r2SCAN meta-GGA run on AlCuLaGe2 [I-4m2] finished: number of electrons in occupied 5d states per La atom = 2.2, occupied La 5d band center relative to the Fermi level = -2.75 eV, number of electrons in occupied 4f states per La atom = 0.2, occupied La 4f band center relative to the Fermi level = -1.62 eV, number of electrons in occupied 3d states per Cu atom = 9.7, occupied Cu 3d band center relative to the Fermi level = -3.43 eV
r2SCAN+rVV10 run on ZnTbCsS3 [Cmcm] finished: first-neighbor distance r(Zn–S) = 2.30 Å, first-neighbor distance r(Tb–S) = 2.75 Å, first-neighbor distance r(Cs–S) = 3.50 Å
r2SCAN meta-GGA run on Ni2Cu7Zn3 [I4/mmm] finished: N_3d(E_F) of Ni in states/(eV·Ni atom) = 0.68, N_3d(E_F) of Cu in states/(eV·Cu atom) = 0.093, N_3d(E_F) of Zn in states/(eV·Zn atom) = 0.011
r2SCAN+rVV10 run on lithium yttrium bromide [C2] finished: heat of formation = -1.89 eV atom⁻¹
r2SCAN shifted to the HSE06 gap run on InAg5F8 [I-4] finished: static index of refraction (electronic only) = 1.83, high-frequency dielectric constant = 3.36, n at 589 nm = 1.90, long-wavelength birefringence = 0.003, birefringence at 589 nm = 0.022, direct absorption edge (α = 1 μm⁻¹) = 2.61 eV
r2SCAN+rVV10 shifted to the HSE06 gap run on Be2RbCsBr6 [C2/c] finished: index of refraction at 589 nm along a principal axis tilted 33° from a = 1.60, refractive index at 589 nm for light polarized along b = 1.67, n at 589 nm along the indicatrix axis 56° from the crystallographic c axis = 1.68
HSE06 hybrid DFT run on BiYTl2Se4 [P2/m] finished: calculated energy band gap = 0.92 eV
r2SCAN meta-GGA run on Ni3Ca2 [Cmce] finished: interband part of Im ε(ω) at a photon energy of 0.5 eV = 41, interband part of Im ε(ω) at a photon energy of 0.75 eV = 44, interband part of Im ε(ω) at a photon energy of 1 eV = 30, interband part of Im ε(ω) at a photon energy of 1.25 eV = 20, interband part of Im ε(ω) at a photon energy of 1.5 eV = 22, interband part of Im ε(ω) at a photon energy of 2 eV = 18
r2SCAN meta-GGA run on UGa2 [P6/mmm] finished: net magnetic moment μ = 0.00 μ_B/atom; vs experiment: saturation moment per atom = 0.903 μB (hexagonal, single crystal, 4.2 K, easy direction)
r2SCAN meta-GGA run on tantalum diphosphide [C2/m] finished: second-order elastic constant C46 = 24.2 GPa
r2SCAN meta-GGA run on SnNb4C2Se [P-6m2] finished: number of electrons in occupied 2p states per C atom = 3.2, occupied C 2p band center relative to the Fermi level = -4.82 eV, number of electrons in occupied 4p states per Se atom = 4.4, occupied Se 4p band center relative to the Fermi level = -5.32 eV
r2SCAN+rVV10 run on Cu2TlKBr4 [I222] finished: Bader partial charge averaged over K sites = 0.85 e, Bader partial charge averaged over Tl sites = 0.68 e, Bader partial charge averaged over Cu sites = 0.45 e, Bader partial charge averaged over Br sites = -0.60 e
r2SCAN meta-GGA run on Rh6MnTa [P4/mmm] finished: calculated energy band gap = 0.00 eV
r2SCAN meta-GGA run on MoCaON2 [P1] finished: Pugh ratio (K/G) = 1.82, speed of sound (longitudinal) = 6.73 km/s, S-wave velocity V_S = 3.79 km/s, mean acoustic wave velocity = 4.22 km/s, Debye temp. = 544 K, theoretical minimum κ_L = 1.5 W/m-K
r2SCAN meta-GGA run on Au4RhMg5 [P4/mmm] finished: second-order elastic constant C11 = 125 GPa, second-order elastic constant C12 = 85.7 GPa, second-order elastic constant C13 = 86.9 GPa, second-order elastic constant C33 = 120 GPa, second-order elastic constant C44 = 60.9 GPa, second-order elastic constant C66 = 62.8 GPa
r2SCAN meta-GGA run on GaRh2La [R-3m] finished: Drude plasma frequency = 4.01 eV, square root of the mean-square Fermi velocity = 5.29 ×10⁵ m/s, product of resistivity and mean free path = 16.8 ×10⁻¹⁶ Ω m², minimum unscreened plasma frequency = 3.71 eV, highest plasma frequency ω_p in any direction = 4.15 eV, resistivity–mean free path product along the best axis = 16.1 ×10⁻¹⁶ Ω m²